{"formula": "monoclinic ZrO2", "sg": "P21/c", "case": "C on O's site next to Mg on Zr's site, in its lowest form at each charge", "xc": "DFT (r2SCAN)", "remark": "the supercell may bias an open shell's anisotropy; not checked against measurements", "slope of the defect formation energy versus biaxial strain in the (001) plane (tensile positive) for charge state 0 [meV/%]": 1, "formation energy change per unit tensile strain under [100] uniaxial stress, defect charge 0 [meV/%]": -74}
{"formula": "low quartz (O₂Si)", "case": "sulfur–fluorine complex (S_O–Fᵢ), ground-state configuration in each charge state", "xc": "DD-r2SCAN", "remark": "the supercell may bias an open shell's anisotropy; not checked against measurements", "slope of the defect formation energy versus biaxial strain in the (001) plane (tensile positive) for charge state 0 [meV/%]": -204, "rate of change of the formation energy with uniaxial-stress tensile strain along [100], q = 0, lowest value over orientations [meV/%]": -112, "dE_f/dε for uniaxial stress ∥ [100] (ε > 0 in tension, q = 0, max. over orientations) [meV/%]": -43}
{"formula": "α-Al₂O₃", "sg": "R-3c", "case": "fluorine–hafnium complex (F_O–Hf_Al), ground-state configuration in each charge state", "xc": "hybrid DFT (HSE06)", "remark": "the supercell may bias an open shell's anisotropy; not checked against measurements", "rate of change of the formation energy with equibiaxial tensile strain in (001), charge +1, Fermi level at the top of the valence band [meV/%]": -196, "dE_f/dε for uniaxial stress ∥ [100] (ε > 0 in tension, q = +1, EF = E_VBM, min. over orientations) [meV/%]": -127, "strain coefficient of the formation energy (tension positive) for uniaxial loading along [100] with free lateral relaxation, most positive over orientations, charge +1, Fermi level at EV [meV/%]": -26}